PbFI, sheet, +2% uniaxial strain in its plane, at right angles to a shortest lattice vector / rMS-RPBEl / CBM depth below vacuum: 3.9 eV